Computed values

## C11H13N3O8 in P-1
r2SCAN meta-GGA results
electronic band gap at the r2SCAN level without SOC: 2.91 eV